Computed values

vdW-DF-cx run on MgHg3STe3 in Amm2 finished: theoretical band gap = 0.00 eV
r2SCAN run on La2Ag4Al3Si in P-4m2 finished: theoretical band gap = 0.00 eV
r2SCAN run on Sr2Cu2ZrSe5 in C2/m finished: theoretical band gap = 0.16 eV
PBEsol run on NbO in Pm-3m, +1.5% uniaxial strain along [111] finished: theoretical band gap = 0.00 eV; vs experiment: unstrained NbO (NaCl type, Pm-3m): band gap = 0 eV (a metal, no gap)